First-principles data

RbTlSc2Te4 in P-6m2, hexagonal by HSEsol -> atomic volume 31.7 A^3/atom